DFT results

formula	system	functional	slab HOMO energy vs. vacuum after reaction, with any gas-phase product removed [eV]	lowest unoccupied orbital energy ε_LUMO of the slab relative to E_vac (post-step, any volatile product removed) [eV]	change in outward dipole moment per cell after the reaction step and removal of any gaseous product, relative to the surface before the step [e Å]
(101)-oriented SiO₂ in the alpha-cristobalite phase with 4.9 surface Cl atoms per nm²	etch step (*O)2SiCl2 + HCl(g) + H2O(g) → (*O)SiCl3 + *OH + H2O(g) (HCl breaking the Si-O back bond, with H2O as the proton's relay; once the site has reacted with 1 HCl), 1.63 nm² cell	r2SCAN+rVV10	-7.98	-1.76	0.17